Simulation summary

Within HSE06-D3(BJ)//r²SCAN+rVV10 with a ωB97M-V cluster correction, the etch step (*Si)GeBr3 + H(g) → *Si• + GeHBr3(g) (H• breaking the last Ge-Si back bond, from the Ge side) on Si(111):H with one H per top Si (lateral cell area of 1.15 nm²) (remark: not checked against measurements) is found to have an adsorption energy before reaction (negative if bound) of 0.05 eV and a reaction energy (from the separated reactants to the separated products) of -0.29 eV.